First-principles data

amorphous HfO2 surface with OH at an areal density of 6.7 nm⁻², surface Hf atom (bonded to 7 O; 3.3 Å below the surface's top heavy atom; one of 2 alike) | r2SCAN on r2SCAN+rVV10 geometries (remark: one small patch, and a learned potential made the glass) | Hf Bader charge (ground state): 2.63 e | final-state Bader charge of Hf, including the core-hole charge: 2.76 e | spread of the Hf 4f7/2 initial-state shifts across like atoms (highest minus lowest): 0.06 eV